{"compound": "WS2(0001) on a BiTaO4(010) substrate", "method": "r2SCAN+rVV10", "ideal work of separation [J/m2]": 0.26, "smallest cross-interface atomic separation [angstrom]": 3.36, "interface dipole Δ [eV]": 0.08}
{"compound": "Cu(001) on a monoclinic tungsten trioxide-structured WO3(001) substrate", "method": "r2SCAN+rVV10", "remark": "this method failed a lab check: a work of adhesion's change between two substrates", "ideal work of separation [J/m2]": 0.90, "adhesion work (no more than twice the surface energy of the metal) [J/m2]": 0.90, "Young–Dupré contact angle [degrees]": 124}
{"compound": "WN(0001) on a Zr2N2S(0001) substrate", "method": "r2SCAN+rVV10", "remark": "this method failed a lab check: work of separation", "ideal work of separation [J/m2]": 3.51}
{"compound": "TaTe4(100) on a Ba3As14(001) substrate", "method": "r2SCAN+rVV10", "remark": "this method failed a lab check: work of separation", "ideal work of separation [J/m2]": 0.27}
{"compound": "ThGe(100) on a ThTe(100) substrate", "method": "r2SCAN+rVV10", "ideal work of separation [J/m2]": 2.45, "smallest cross-interface atomic separation [angstrom]": 2.86, "work function difference (film minus the substrate) [eV]": -0.12}
{"compound": "BaCu2Se2(101) on a SrF2(111) substrate", "method": "r2SCAN+rVV10", "ideal work of separation [J/m2]": 0.62, "smallest cross-interface atomic separation [angstrom]": 2.39, "interface dipole Δ [eV]": 1.67}
{"compound": "Nb3B4(001) on a Co2MnSi(110) substrate", "method": "r2SCAN+rVV10", "ideal work of separation [J/m2]": 4.00, "smallest cross-interface atomic separation [angstrom]": 2.35, "work function difference (film minus the substrate) [eV]": -0.97}
{"compound": "Cu2ZnGeS4(001) on an AlGaN2(100) [wurtzite (11-20)] substrate", "method": "r2SCAN+rVV10", "ideal work of separation [J/m2]": 1.37, "smallest cross-interface atomic separation [angstrom]": 1.93, "interface dipole Δ [eV]": -0.55}
{"compound": "C2/c V2Se9(110) on I4/mmm Rb2HgO2(001)", "method": "r2SCAN+rVV10", "ideal work of separation [J/m2]": 0.27, "smallest cross-interface atomic separation [angstrom]": 3.12, "interface dipole Δ [eV]": 2.31}
{"compound": "NaInSe2(10-14) on a La2O2Se(01-11) substrate", "method": "r2SCAN+rVV10", "ideal work of separation [J/m2]": 0.81, "smallest cross-interface atomic separation [angstrom]": 2.27, "interface dipole Δ [eV]": 0.68}
{"compound": "P-3m1 La2O3(0001) on I-42d AgGaSe2(110)", "method": "r2SCAN+rVV10", "ideal work of separation [J/m2]": 0.69, "smallest cross-interface atomic separation [angstrom]": 1.87, "interface dipole Δ [eV]": -1.03}
{"compound": "Fd-3m LaRh2(111) on P63/mmc CuS(0001)", "method": "r2SCAN+rVV10", "ideal work of separation [J/m2]": 2.85, "smallest cross-interface atomic separation [angstrom]": 2.23, "work function difference (film minus the substrate) [eV]": -0.79}